ordered MgHf0.5Ti0.5N2 in P2/m, no. 10 by r²SCAN+rVV10 => enthalpy of formation -1.66 eV atom⁻¹
Ca7CuZn8O16 in P1, no. 1 by r²SCANh => ρ_calc 5.00 g/cm³
BaBi2Ru8O24 in Cm, no. 8 by HSE06 => calculated VBM–CBM gap 1.96 eV
FePtP6 in C2/m, no. 12 by r2SCAN => net magnetization 0.00 μ_B/atom
Ba4TiBi4 in P42/nmc by HSE06 => calculated VBM–CBM gap 0.99 eV
LiAgAlBS4(211) in I-4, no. 82 by r2SCAN => E_surf 0.54 J/m²
KNiO in Fmmm, no. 69 by r2SCAN => atomic volume 19.2 A^3/atom
K6FeSb5S12 in C2, no. 5 by r²SCAN+rVV10 => max. atomic moment 3.63 μ_B, magnetisation μ0M 0.00 T, magnetic energy difference ΔE = E_other − EFM (lowest-energy other order) -6 meV per magnetic atom
NdCoAsO in P4/nmm, no. 129 by r2SCAN => enthalpy of formation -1.91 eV atom⁻¹
YBiSc2(BO3)4 in R-3, no. 148 by r2SCAN => modulus of rigidity (G) 67 GPa, E-modulus 176 GPa
Na2CaMn2GeV2O12 in I4_1/acd, no. 142 by r2SCAN => bulk modulus B 106 GPa
TlGaTe2(110) in I4/mcm, no. 140, another termination by r²SCAN+rVV10 (remark: may be polar) => E_surf 0.59 J/m²